Computed values

Formula	Space group	Theory	Result
CoGa2TeO6	C2/c, monoclinic	r2SCAN+U	mean net atomic charge of Co from Bader analysis 1.42 e; mean net atomic charge of Ga from Bader analysis 1.95 e; mean net atomic charge of Te from Bader analysis 2.43 e; mean net atomic charge of O from Bader analysis -1.29 e
K6InS4	P63mc	r2SCAN+rVV10	mean net atomic charge of K from Bader analysis 0.76 e; mean net atomic charge of In from Bader analysis 1.13 e; mean net atomic charge of S from Bader analysis -1.36 e
MgSnP2O7	P21/c, monoclinic	DFT (r2SCAN)	mean net atomic charge of Mg from Bader analysis 1.79 e; mean net atomic charge of Sn from Bader analysis 1.52 e; mean net atomic charge of P from Bader analysis 3.89 e; mean net atomic charge of O from Bader analysis -1.58 e
Ag5AuTe4	C2/m, monoclinic	r2SCAN+rVV10	mean net atomic charge of Ag from Bader analysis 0.20 e; mean net atomic charge of Au from Bader analysis -0.31 e; mean net atomic charge of Te from Bader analysis -0.17 e
Li4Au2CdAl	P-4m2	DFT (r2SCAN)	mean net atomic charge of Li from Bader analysis 0.85 e; mean net atomic charge of Au from Bader analysis -2.19 e; mean net atomic charge of Cd from Bader analysis -0.29 e; mean net atomic charge of Al from Bader analysis 1.27 e
Nb6VSn	Cmmm	DFT (r2SCAN)	mean net atomic charge of Nb from Bader analysis 0.12 e; mean net atomic charge of V from Bader analysis 0.22 e; mean net atomic charge of Sn from Bader analysis -0.96 e
Sc2AgAu3	P4mm	DFT (r2SCAN)	mean net atomic charge of Sc from Bader analysis 1.68 e; mean net atomic charge of Ag from Bader analysis -0.46 e; mean net atomic charge of Au from Bader analysis -0.97 e
Ba(O2)3	C2/c, monoclinic	DFT (r2SCAN)	mean net atomic charge of Ba from Bader analysis 1.68 e; mean net atomic charge of O from Bader analysis -0.28 e
Y6GeAs2Te3	C2/m	r2SCAN+rVV10	mean net atomic charge of Y from Bader analysis 1.74 e; mean net atomic charge of Ge from Bader analysis -2.17 e; mean net atomic charge of As from Bader analysis -1.97 e; mean net atomic charge of Te from Bader analysis -1.43 e
Y3Zn9Al2	Immm, orthorhombic	DFT (r2SCAN)	mean net atomic charge of Y from Bader analysis 1.63 e; mean net atomic charge of Zn from Bader analysis -0.66 e; mean net atomic charge of Al from Bader analysis 0.54 e
BS2	P21/c, monoclinic	r2SCAN+rVV10	mean net atomic charge of B from Bader analysis 1.76 e; mean net atomic charge of S from Bader analysis -0.88 e
C16H10N4	C2, monoclinic	r2SCAN+rVV10	mean net atomic charge of C from Bader analysis 0.27 e; mean net atomic charge of H from Bader analysis 0.08 e; mean net atomic charge of N from Bader analysis -1.28 e
FePt15Zn4	P4/mmm, tetragonal	DFT (r2SCAN)	mean net atomic charge of Fe from Bader analysis 1.06 e; mean net atomic charge of Pt from Bader analysis -0.29 e; mean net atomic charge of Zn from Bader analysis 0.81 e
ScHf2P	Cmcm	DFT (r2SCAN)	mean net atomic charge of Sc from Bader analysis 1.34 e; mean net atomic charge of Hf from Bader analysis 0.35 e; mean net atomic charge of P from Bader analysis -2.04 e
La3IrSi2	Pnma, orthorhombic	DFT (r2SCAN)	mean net atomic charge of La from Bader analysis 1.35 e; mean net atomic charge of Ir from Bader analysis -1.63 e; mean net atomic charge of Si from Bader analysis -1.21 e
SrMoN3	P1, triclinic	DFT (r2SCAN)	mean net atomic charge of Sr from Bader analysis 1.56 e; mean net atomic charge of Mo from Bader analysis 2.20 e; mean net atomic charge of N from Bader analysis -1.25 e
CsHgCl2	I4/mmm, tetragonal	r2SCAN+rVV10	mean net atomic charge of Cs from Bader analysis 0.86 e; mean net atomic charge of Hg from Bader analysis 0.50 e; mean net atomic charge of Cl from Bader analysis -0.68 e
Sr6PS2Br3	C2/m	r2SCAN+rVV10	mean net atomic charge of Sr from Bader analysis 1.40 e; mean net atomic charge of P from Bader analysis -2.16 e; mean net atomic charge of S from Bader analysis -1.66 e; mean net atomic charge of Br from Bader analysis -0.98 e
ZrCu2Zn9	I41/amd	DFT (r2SCAN)	mean net atomic charge of Zr from Bader analysis 1.51 e; mean net atomic charge of Cu from Bader analysis -0.33 e; mean net atomic charge of Zn from Bader analysis -0.09 e
Sr2Pd3Al9	C2/c, monoclinic	DFT (r2SCAN)	mean net atomic charge of Sr from Bader analysis 1.19 e; mean net atomic charge of Pd from Bader analysis -3.10 e; mean net atomic charge of Al from Bader analysis 0.77 e
Zn2Al5	C2/c, monoclinic	DFT (r2SCAN)	mean net atomic charge of Zn from Bader analysis -0.53 e; mean net atomic charge of Al from Bader analysis 0.21 e
Ba3Ca2Si2N6	C2/c, monoclinic	DFT (r2SCAN)	mean net atomic charge of Ba from Bader analysis 1.38 e; mean net atomic charge of Ca from Bader analysis 1.46 e; mean net atomic charge of Si from Bader analysis 3.07 e; mean net atomic charge of N from Bader analysis -2.20 e
Li5Nb6O18	P1, triclinic	DFT (r2SCAN)	mean net atomic charge of Li from Bader analysis 0.91 e; mean net atomic charge of Nb from Bader analysis 2.88 e; mean net atomic charge of O from Bader analysis -1.21 e
K3AgMn2Br9	P-3m1, trigonal	r2SCAN+U+rVV10	mean net atomic charge of K from Bader analysis 0.89 e; mean net atomic charge of Ag from Bader analysis 0.63 e; mean net atomic charge of Mn from Bader analysis 1.38 e; mean net atomic charge of Br from Bader analysis -0.67 e
K2Pd2UTe4	C2/m, monoclinic	r2SCAN+rVV10	mean net atomic charge of K from Bader analysis 0.79 e; mean net atomic charge of Pd from Bader analysis -0.23 e; mean net atomic charge of U from Bader analysis 1.71 e; mean net atomic charge of Te from Bader analysis -0.70 e
Ag3GeBr2F6	C2/m, monoclinic	DFT (r2SCAN)	mean net atomic charge of Ag from Bader analysis 0.77 e; mean net atomic charge of Ge from Bader analysis 2.79 e; mean net atomic charge of Br from Bader analysis -0.30 e; mean net atomic charge of F from Bader analysis -0.75 e
Ba2Pt3InSn4	P-4m2, tetragonal	DFT (r2SCAN)	mean net atomic charge of Ba from Bader analysis 1.28 e; mean net atomic charge of Pt from Bader analysis -1.28 e; mean net atomic charge of In from Bader analysis 0.11 e; mean net atomic charge of Sn from Bader analysis 0.29 e
Ni6GeB2	Immm, orthorhombic	DFT (r2SCAN)	mean net atomic charge of Ni from Bader analysis 0.05 e; mean net atomic charge of Ge from Bader analysis 0.15 e; mean net atomic charge of B from Bader analysis -0.23 e
Fe2Co3Pt2	C2/m, monoclinic	DFT (r2SCAN)	mean net atomic charge of Fe from Bader analysis 0.50 e; mean net atomic charge of Co from Bader analysis 0.25 e; mean net atomic charge of Pt from Bader analysis -0.87 e
Y4SnGe2	I-42d, tetragonal	DFT (r2SCAN)	mean net atomic charge of Y from Bader analysis 1.60 e; mean net atomic charge of Sn from Bader analysis -2.09 e; mean net atomic charge of Ge from Bader analysis -2.15 e
C12H24Ba2Cl2N4NiO18	P-1, triclinic	r2SCAN+U+rVV10	mean net atomic charge of Cl from Bader analysis -0.76 e
Mg3RhZn8	R3m	DFT (r2SCAN)	mean net atomic charge of Mg from Bader analysis 1.58 e; mean net atomic charge of Rh from Bader analysis -0.97 e; mean net atomic charge of Zn from Bader analysis -0.47 e